ordered AlTe0.25Se0.25S0.5 [P3m1, trigonal] by PBE+D3(BJ) → me* 0.72 m0
Mg3Zn2Cd3S8 [Pm] by DFT (r2SCAN) → me* 0.21 m0
Al6PAs5 [P3m1] by revPBE+D3 → me* 0.33 m0
BiSbTe3, 2D sheet by DFT (PBEsol) → me* 0.09 m0
ordered NaAl0.5In0.5Si2O6 [C2, monoclinic], under biaxial strain of -1.2% in the (001) plane by DFT (PBE) → me* 0.44 m0
Sb4GaVO10 [Cm, monoclinic], under biaxial strain of -2.4% in the (001) plane by DFT (PBE) (remark: doubtful) → me* 3.59 m0
HfO2 [Pca21], +2% biaxial strain in the (001) plane by DFT (PBE) → me* 1.84 m0
ordered Zn0.25Cd0.75Se [P-43m, cubic] by mBJ → me* 0.17 m0
B4N3P [Cm, monoclinic], applied [010]–[100] shear of +1.2% by DFT (PBEsol) → me* 0.43 m0
Lu2YSc3O9 [P3m1, trigonal] by DFT (r2SCAN) → me* 1.38 m0
ordered Hf0.25Ti0.25Zr0.5O2 [P-42m, tetragonal], ε = +3% along [001], all other strain components zero by DFT (r2SCAN) → me* 2.57 m0
ordered Ge0.25Si0.75O2 [C2/m, monoclinic] by WC → me* 0.46 m0
ordered Ge0.5Si0.5O2 [P63, hexagonal], at 3 gigapascals by WC → me* 0.55 m0
ordered Mg0.5Zn0.5O [P-4m2, tetragonal] by WC → me* 0.25 m0
WMoSe2Te2 [P-6m2], +1.5% biaxial strain in the (0001) plane, other dimensions held by rSCAN (remark: doubtful: the gap is so narrow that the bands may be inverted) → me* 0.63 m0
TiSiC2 [Cm, monoclinic], under biaxial strain of -1.2% in the (001) plane by DFT (r2SCAN) (remark: doubtful) → me* 0.57 m0